Ruddlesden–Popper Sr3V2O7 in I4/mmm by BEEF-vdW => net spin moment 0.1 μB/atom
TiMnGaC in P-6m2 by PBEsol => net spin moment 0.2 μB/atom
Mn2PdAl3 in P4/mmm, spins alternating (110) planes by PBEsol => net spin moment 0.0 μB/atom
NiB2SiO6 in R-3 by DD-r2SCANH => net spin moment 0.2 μB/atom